Calculated properties

Crystal	System	Theory	Remark	Result
a-InGaZnO4 (cooling rate 270 K/ps)	O atom (bonded to 1 In, 1 Ga and 2 Zn at 1.88 to 2.29 Å), quenched structure 2, no defects	HSE06 on r²SCAN geometries	such values missed their lab check; a learned potential made the glass	¹⁷O quadrupolar coupling constant C_Q 4.04 MHz
amorphous In-Ga mixed oxide with a molar In-to-Ga ratio of 1:2	O atom (bonded to 2 In and 1 Ga; 3.79 Å from the defect) at interstitial H (charge +1; as a hydroxyl; nearest metals Ga at 2.3 Å, In at 2.5 Å, In at 2.5 Å, Ga at 2.7 Å and Ga at 2.9 Å)	HSE06 on r²SCAN geometries	such values missed their lab check; a learned potential made the glass	¹⁷O quadrupolar coupling constant C_Q 6.29 MHz
amorphous In-Ga-Zn oxide (In:Ga:Zn = 10:1:1)	O atom (bonded to 3 In at 2.06 to 2.18 Å) (the higher in coupling of 2 such), defect-free, quenched sample 1	HSE06 on r²SCAN geometries	such values missed their lab check; a learned potential made the glass	¹⁷O quadrupolar coupling constant C_Q 6.29 MHz
amorphous Ga-Zn oxide (Ga:Zn = 5:1)	O atom (bonded to 4 Ga; 3.13 Å from the defect) at an O vacancy (charge 0; the missing O was bonded to 3 Ga; nearest metals Ga at 1.5 Å, Ga at 1.9 Å, Ga at 2.5 Å, Ga at 3.1 Å and Ga at 3.5 Å)	LAK on r²SCAN geometries	such values missed their lab check; a learned potential made the glass	¹⁷O quadrupolar coupling constant C_Q 2.33 MHz
amorphous In-Ga-Zn-O (In:Ga:Zn = 2:1:2)	O atom (bonded to 2 In and 1 Ga at 1.82 to 2.13 Å), quenched structure 4, no defects	r²SCAN with semicore states	such values missed their lab check; a learned potential made the glass	¹⁷O quadrupolar coupling constant C_Q 5.04 MHz
amorphous In-Ga-Zn-O (In:Ga:Zn = 2:1:3)	O atom (bonded to 3 In and 1 Zn at 1.94 to 2.38 Å), quenched structure 2, no defects	r²SCAN with semicore states	such values missed their lab check; a learned potential made the glass	¹⁷O quadrupolar coupling constant C_Q 4.55 MHz
amorphous Ga-Zn mixed oxide with a molar Ga-to-Zn ratio of 1:5	O atom (bonded to 2 Ga and 1 Zn; 3.05 Å from the defect) at interstitial H (charge -1; as H on metal; nearest metals Zn at 1.6 Å, Zn at 1.8 Å, Zn at 2.6 Å, Ga at 2.9 Å and Zn at 3.2 Å)	r2SCAN meta-GGA	such values missed their lab check; a learned potential made the glass; usually not the lowest form at this charge	¹⁷O quadrupolar coupling constant C_Q 5.40 MHz; quadrupole asymmetry parameter η 0.87
amorphous In-Ga-Zn-O (In:Ga:Zn = 1:3:2)	O atom (bonded to 1 In and 2 Ga; 1.69 Å from the defect) at interstitial H (charge -1; as a hydroxyl; nearest metals Ga at 2.4 Å, Ga at 2.5 Å, Ga at 2.5 Å, Ga at 2.7 Å and In at 3.3 Å)	LAK on r²SCAN geometries	such values missed their lab check; a learned potential made the glass; it may ionize in a larger cell; metals trap two of the electrons, and in HSE06 such forms are almost never as stable as charge +1; the sign means little, as η is near 1	¹⁷O quadrupolar coupling constant C_Q -3.89 MHz
amorphous In-Ga-Zn-O (In:Ga:Zn = 3:1:2)	O atom (bonded to 1 In and 3 Zn; 3.74 Å from the defect) at an O vacancy holding two H (charge +2; as one H on metal and a hydroxyl; the missing O was bonded to 2 In and 1 Ga; nearest metals In at 2.1 Å, In at 2.4 Å, Ga at 2.4 Å, Ga at 3.2 Å and Zn at 3.5 Å)	LAK on r²SCAN geometries	such values missed their lab check; a learned potential made the glass	¹⁷O quadrupolar coupling constant C_Q 2.79 MHz
amorphous In-Ga-Zn-O (In:Ga:Zn = 2:1:1)	O atom (bonded to 3 In; 3.58 Å from the defect) at an O vacancy holding one H (charge +1; as H on metal; the missing O was bonded to 3 In and 1 Zn; nearest metals In at 1.9 Å, In at 2.2 Å, In at 2.3 Å, Ga at 3.5 Å and Zn at 3.5 Å)	LAK on r²SCAN geometries	such values missed their lab check; a learned potential made the glass; includes a lasting rearrangement of the glass	¹⁷O quadrupolar coupling constant C_Q 3.13 MHz
amorphous In-Ga-Zn-O (In:Ga:Zn = 4:2:3)	O atom (bonded to 4 In; 3.97 Å from the defect) at an O vacancy holding one H (charge -1; as H on metal; the missing O was bonded to 1 In, 1 Ga and 2 Zn; nearest metals In at 1.4 Å, In at 2.1 Å, In at 2.1 Å, Zn at 3.0 Å and Ga at 3.4 Å)	LAK on r²SCAN geometries	such values missed their lab check; a learned potential made the glass; metals trap two of the electrons, and in HSE06 such forms are almost never as stable as charge +1	¹⁷O quadrupolar coupling constant C_Q 2.27 MHz
amorphous In-Ga-Zn-O (In:Ga:Zn = 5:1:6)	O atom (bonded to 2 In, 1 Ga and 1 Zn; 2.85 Å from the defect) at an O vacancy holding two H (charge +2; as one H on metal and a hydroxyl; the missing O was bonded to 3 In; nearest metals In at 2.0 Å, In at 2.3 Å, In at 2.6 Å, In at 2.9 Å and In at 3.3 Å)	r2SCAN meta-GGA	such values missed their lab check; a learned potential made the glass	¹⁷O quadrupolar coupling constant C_Q -2.83 MHz; quadrupole asymmetry parameter η 0.72
amorphous In-Zn oxide (In:Zn = 1:2)	O atom (bonded to 3 In and 1 Zn; 2.97 Å from the defect) at an O vacancy (charge +2; the missing O was bonded to 3 In and 2 Zn; nearest metals Zn at 2.2 Å, In at 2.4 Å, In at 2.4 Å, Zn at 2.4 Å and In at 2.6 Å)	HSE06 on r²SCAN geometries	such values missed their lab check; a learned potential made the glass	¹⁷O quadrupolar coupling constant C_Q 1.45 MHz
amorphous-phase In2O3	O atom (neighbours In at 2.18 Å (which has 5 O), In at 2.19 Å (5 O), In at 2.21 Å (5 O), In at 2.24 Å (6 O); 2.32 Å from the defect) at interstitial H (charge -1; as H on metal; nearest metals In at 1.7 Å, In at 2.0 Å, In at 3.0 Å, In at 3.1 Å and In at 3.1 Å)	LAK on r²SCAN geometries	such values missed their lab check; a learned potential made the glass; usually not the lowest form at this charge; includes a lasting rearrangement of the glass	¹⁷O quadrupolar coupling constant C_Q -1.51 MHz; quadrupole asymmetry parameter η 0.79
amorphous-phase Ga2O3	O atom (bonded to 3 Ga; 2.79 Å from the defect) (the lower in coupling of 2 such) at interstitial H (charge -1; as H on metal; nearest metals Ga at 1.5 Å, Ga at 2.3 Å, Ga at 3.0 Å, Ga at 3.4 Å and Ga at 3.5 Å)	LAK on r²SCAN geometries	such values missed their lab check; a learned potential made the glass; usually not the lowest form at this charge; includes a lasting rearrangement of the glass	¹⁷O quadrupolar coupling constant C_Q 4.64 MHz
amorphous In-Ga-Zn oxide (In:Ga:Zn = 1:2:1)	O atom (bonded to 1 In and 2 Ga; 3.59 Å from the defect) at an O vacancy (charge +2; the missing O was bonded to 1 In and 2 Ga; nearest metals Ga at 2.0 Å, In at 2.4 Å, Ga at 2.6 Å, Zn at 2.6 Å and In at 3.2 Å)	LAK on r²SCAN geometries	such values missed their lab check; a learned potential made the glass; includes a lasting rearrangement of the glass	¹⁷O quadrupolar coupling constant C_Q 5.01 MHz